Task: estimate the PBEsol result for atomic phosphorus adsorbed on the (100) surface of copper (Cu) in Fm-3m, No. 225 (unreconstructed, with the step along [011], on the vicinal (9 -1 1) surface with terraces 11.4 Å wide, one P per 7.6 Å of step, with P at the step, bonded to 2 Cu of the step's foot, 2 Cu of the terrace and 1 Cu of the step's edge) (remark: not checked against measurements).
Answer: relative energy ΔE with respect to the most favorable terrace site -0.11 eV